Calculated properties

According to PBEsol on r²SCAN geometries, the recoil ejection of Hf from the surface of hydroxylated monoclinic HfO2(-111) (2.3 terminal and 2.3 bridging OH per nm²) with OH replaced by F at 4.6 per nm² (Hf launched straight out along the surface normal, 5×Hf-O + 2×Hf-F bonds, 1.19 Å under the highest atom, A = 1.31 nm², T = 0 K) (remark: not checked against measurements) has a ΔE for removal of neutral Hf to infinity (all atoms frozen) of 25.62 eV.
According to r²SCAN+rVV10 with PBEsol's Born charges and ε∞, Ruddlesden-Popper-type Sr5Sn4O13 (σ = 0, space group Cmc2_1, a ≤ b in the ideal RP cell, single domain, T = 0 K, clamped lattice) (remark: not checked against measurements) has a differential permittivity along b averaged over fields from −1 to +1 MV/cm of 16.8, an induced polarization along b at 1 MV/cm (stiffer sense) of 1.39 μC/cm2, a b-axis energy storage density (ESD) at 1 MV/cm in the stiffer sense of 0.69 J/cm³, a change in polarization on applying 1 MV/cm along the softer of the ±b directions of 1.40 μC/cm2 and a Wst (1 MV/cm, E ∥ b, softer sense) of 0.70 J/cm³.
At the PBEsol level, AlN:Zn,Ti (8.33 and 8.33 cat%, respectively), layered hexagonal structure with the layers fixed flat (in-plane lattice fixed to that of wurtzite (0001) at -3% biaxial strain, one Al40Zn4Ti4N48 special quasirandom structure) (remark: not checked against measurements) shows a lattice constant a of 3.050 Å and a unit-cell edge c of 4.652 Å.
At the HSE06 ΔSCF on r²SCAN+rVV10 geometries level, a surface Ga atom (bonded to 3 O, and to N of the adsorbate; 1.1 Å below the adsorbate-free surface's top heavy atom) beside the adsorbed product of the step O-H* + O-Hf(NMe2)3* → (O)2Hf(NMe2)2* + HNMe2 (earlier: Hf(NMe2)4 binds at O-H and loses NMe2 as HNMe2) on a-InGaZnO4 (6.9 OH/nm²) (adsorbate coverage of 0.86 per nm²) (remark: its lab check passed, but had no case like this; one small patch, and a learned potential made the glass; the surface is metastable, as it has a lower form; its calibration, in a metal, may not carry over; the product may have lower forms) shows an EB(Ga 2p3/2) (adsorbate-free surface E_vac = 0, calibrated to one experimental line) of 1122.22 eV.
According to rev-vdW-DF2, the band of the rock of CH3 bonded to three Ru (the lower in wavenumber of 2 such; one mode per cell) at the reacting site after the step GaMe3 → GaMe2* + Me* on bare Ru(0001) (1.0 nm² cell) (remark: such values missed their lab check in r2SCAN+rVV10; the product may have lower forms) has a harmonic frequency of 421 cm^-1.
According to transition-state theory on rev-vdW-DF2//r²SCAN+rVV10, the reaction H2O(g) → OH* + H* (dissociative adsorption) at the two atoms of one dimer (bare As and bare As) on clean β2(2×4)-reconstructed InAs(001) (top dimer, 2.96 nm² surface cell) (remark: r2SCAN+rVV10 missed its lab check on barriers; a higher saddle may lie on the way; the adsorbed state is at another site) has a log10 k (s⁻¹) for barrier crossing from the adsorbed state, 400 °C of -3.2, a log10 k (s⁻¹) for barrier crossing from the adsorbed state, 550 °C of -0.2 and a log10 k (s⁻¹) for barrier crossing from the adsorbed state, 700 °C of 1.9.
At the one-shot HSE06 on r²SCAN+rVV10 orbitals and geometries level, a freestanding (011)-oriented antipolar Pbca ZrO2 thin film with a thickness of 8 cation layers (Miller indices referred to a 10.1 × 5.3 × 5.1 Å cell, 6 H2O adsorbed per 74 Å² surface cell on each side) (remark: not checked against measurements; some molecules are loosely bound and turn easily; sensitive to the arrangement of H; the k-mesh can miss a band edge) shows an E_vac − E_CBM averaged over both faces of 1.39 eV.
At the binary-encounter-Bethe (BEB) theory on G0W0 levels//ωB97X-D3(BJ) level, gaseous CBrI3 (name: bromotriiodomethane) (remark: not checked against measurements) shows an electron-impact TICS at 70 eV of 22.5 Å², an electron-impact TICS at 100 eV of 20.6 Å², an electron-impact TICS at 200 eV of 15.0 Å², an electron-impact TICS at 500 eV of 8.21 Å² and an electron-impact TICS at 1000 eV of 4.84 Å².
According to HSE06, a substitutional Re impurity at the Al site (Re_Al) in sapphire (aluminum(III) oxide) (lowest-energy configuration for each charge state) (remark: the supercell may bias an open shell's anisotropy; not checked against measurements) has a (0/-1) charge transition level above the VBM at -1.5% hydrostatic volume change of 6.089 eV, a (0/-1) charge transition level above the VBM at +1.5% hydrostatic volume change of 6.011 eV, a defect level E(0/-1) − Ev, (001) biaxial strain of -2% of 6.014 eV, a defect level E(0/-1) − Ev, (001) biaxial strain of +2% of 5.750 eV, a (0/-1) charge transition level above the VBM at -1% strain under uniaxial stress along [100], most favorable defect orientation of 6.052 eV and a (0/-1) charge transition level above the VBM at +1% strain under uniaxial stress along [100], most favorable defect orientation of 6.008 eV.
According to HISS, As on Ga's site next to interstitial H in zinc-blende GaAs (space group F-43m) (net spin 1 μB at charge 0 and 0 μB at charge -1) (remark: one charge is never the lowest (negative U); such barriers missed their lab check, and real ones can be far lower) has an electron capture barrier Eb (classical, CCD, initial charge state q = 0) of 0.19 eV and a Marcus barrier for electron capture in charge state 0 of 0.21 eV.
At the optB88-vdW on rev-vdW-DF2 geometries level, an ordered monolayer of the carboxylic acid C5H10O2 (R-COOH → RCOO* + ½ H2, R = butyl) on bare (0001)-oriented titanium surface (Γ = 5.39 molecules nm⁻², 2/cell) (remark: this kind of calculation missed its lab check; r2SCAN+rVV10's magnetism here may be an artefact; such changes were mostly too negative; noisy by about 0.05 eV; a carboxylate has bent over, and binds through its carbon too; without spin, though the layer may be magnetic) shows a work function change upon coating of -1.35 eV.
At the ωB97M-V//ωB97X-D3(BJ) level, an intermediate of the gas-phase ligand exchange Sc(Me-amd)Cp2 + AlH3 → ScHCp2 + AlH2(Me-amd) (singlet, with both the old and the new bonds; Me-amd: N,N'-dimethylacetamidinate) (remark: not checked against measurements) shows a ΔH_298 with respect to the isolated reactants of -152.0 kJ mol⁻¹.